Computed values

According to r2SCAN, sodium in an interstitial position (Na_{i}) in tetragonal NbSiO4 [I41/amd] has a binding energy of one added Na atom of -2.01 eV, a voltage for one added Na atom of -2.01 V, a volume that one added Na atom takes up of 12.4 Å³ and a change of the cell's net moment with one Na atom added of 1 μB.
At the the study of a defect (r2SCAN, against HSE06's band edges, with one trapped carrier's self-interaction removed) level, interstitial F in Ca3SbBO3 [P63/mmc] shows a defect's formation energy in mid-gap, under the growth that favours it of 1.17 eV and an interstitial's formation energy in mid-gap, from its element of -4.03 eV.
According to r2SCAN+rVV10, monoclinic Eu5Rh2 [C2/c] has a density of 8.01 g/cm³, an energy above competing phases of -16 meV/atom, a cohesive energy of 3.75 eV/atom and a states at Fermi level of 0.88 per eV per atom.
According to r2SCAN, chlorine in an interstitial position (Cl_{i}) in hexagonal Hf2GaC [P63/mmc] (remark: with one Ga atom pushed out of its site, with the framework broken) has a binding energy of one added Cl atom of 0.84 eV.
At the r2SCAN+rVV10 level, AlSiSe [R-3m] shows a net moment of 0.00 μB/atom.
At the band alignment (HSE06, as a correction to r2SCAN+rVV10) level, orthorhombic Ho3CoO6 (1 1 0) [Cmc21] (remark: 4f levels left out) shows a limiting barrier from silicon by HSE06 of 0.56 eV, a barrier for holes from silicon by HSE06 at the most stable face of 0.56 eV and a barrier for electrons from silicon by HSE06 at the most stable face of 1.58 eV.
According to r2SCANh, InTi8Nb8Sb7O48 [P1] has a calculated band gap with spin-orbit coupling of 2.96 eV, a density of 5.42 g/cm³ and an energy above competing phases of 29 meV/atom.
According to r2SCAN, orthorhombic La2Ag5Al5 [Pmmm] has a shear modulus of 51 GPa and a Young's modulus of 130 GPa.